DFT results

With r²SCAN+rVV10, we obtain for Y$_{2}$BC (C2/m, #12) a second-order elastic constant C$_{44}$ of 45.9 GPa, a second-order elastic constant C$_{55}$ of 43.1 GPa, a second-order elastic constant C$_{66}$ of 24.4 GPa, a second-order elastic constant C$_{15}$ of -3.1 GPa, a second-order elastic constant C$_{25}$ of 2.0 GPa and a second-order elastic constant C$_{35}$ of 2.7 GPa.

Calculations on GeSiON2 (P21) with r2SCAN yield a second-order elastic constant C$_{44}$ of 102 GPa, a second-order elastic constant C$_{55}$ of 74.3 GPa, a second-order elastic constant C$_{66}$ of 70.9 GPa, a second-order elastic constant C$_{15}$ of -17.1 GPa, a second-order elastic constant C$_{25}$ of -5.4 GPa and a second-order elastic constant C$_{35}$ of 0.6 GPa.

With r2SCAN, we obtain for ZrTaCo$_{4}$ (F$\bar{4}$3m, #216) a second-order elastic constant C$_{11}$ of 282 GPa, a second-order elastic constant C$_{12}$ of 158 GPa and a second-order elastic constant C$_{44}$ of 95.2 GPa.

With r2SCAN, we obtain for La4Zn2O (I4/mmm) a second-order elastic constant C$_{11}$ of 104 GPa, a second-order elastic constant C$_{12}$ of 26.7 GPa, a second-order elastic constant C$_{13}$ of 41.7 GPa, a second-order elastic constant C$_{33}$ of 92.0 GPa, a second-order elastic constant C$_{44}$ of 13.9 GPa and a second-order elastic constant C$_{66}$ of 29.7 GPa.

Calculations on C$_{7}$H$_{6}$Cl$_{4}$N$_{2}$O$_{2}$ (Cc, #9) with r²SCAN+rVV10 yield a second-order elastic constant C$_{44}$ of 2.5 GPa, a second-order elastic constant C$_{55}$ of 3.3 GPa, a second-order elastic constant C$_{66}$ of 7.9 GPa, a second-order elastic constant C$_{15}$ of 1.6 GPa, a second-order elastic constant C$_{25}$ of 0.9 GPa and a second-order elastic constant C$_{35}$ of 1.4 GPa.

With r2SCAN, we obtain for GaO (Immm, #71) a second-order elastic constant C$_{44}$ of 54.9 GPa, a second-order elastic constant C$_{55}$ of 38.3 GPa and a second-order elastic constant C$_{66}$ of 128 GPa.

Calculations on TiV$_{15}$O$_{24}$ (P1, #1) with r²SCAN+U yield a second-order elastic constant C$_{11}$ of 357 GPa, a second-order elastic constant C$_{12}$ of 157 GPa, a second-order elastic constant C$_{13}$ of 160 GPa, a second-order elastic constant C$_{22}$ of 328 GPa, a second-order elastic constant C$_{23}$ of 161 GPa and a second-order elastic constant C$_{33}$ of 327 GPa.

With r²SCAN+rVV10, we obtain for PbGa$_{2}$Br$_{8}$ (C2/m, #12) a second-order elastic constant C$_{11}$ of 16.4 GPa, a second-order elastic constant C$_{12}$ of 6.9 GPa, a second-order elastic constant C$_{13}$ of 9.5 GPa, a second-order elastic constant C$_{22}$ of 9.3 GPa, a second-order elastic constant C$_{23}$ of 6.8 GPa and a second-order elastic constant C$_{33}$ of 21.8 GPa.